First-principles data

When Rb2MgZnAu2Te4 [C222] is calculated with PBEsol+D3 (remark: doubtful: it includes the strain energy of another functional's geometry), the energy of mixing from RbMgAuTe2 and RbZnAuTe2 in the Cmme structure is -0.459 meV/atom.